Calculated properties

CaMg14CrO16 (calcium magnesium chromium oxide) (space group Pmmm); r2SCAN+U; first-neighbor distance r(Cr–O) 2.01 Å; first-neighbor distance r(Mg–O) 2.02 Å; first-neighbor distance r(Ca–O) 2.14 Å
Fe4InSb12 (iron indium antimonide) (space group Im-3); r2SCAN; n(Fe 3d) per atom summed over filled states 6.9; occupied Fe 3d band center relative to the Fermi level -1.98 eV; n(In 5s) per atom summed over filled states 1.7; occupied In 5s band center relative to the Fermi level -4.14 eV; n(In 5p) per atom summed over filled states 1.4; n(Sb 5s) per atom summed over filled states 1.7
Pa2RhC2 (protactinium rhodium carbide) (space group I4/mmm); r2SCAN; dip position in the reflection spectrum 700 nm; reflectance at the dip minimum 46 %
TbCrTeO6 (space group P-31c); r2SCAN+U shifted to the HSE06 gap; n_⊥c (λ = 589 nm) 2.00; c-axis refractive index at 589 nm 1.91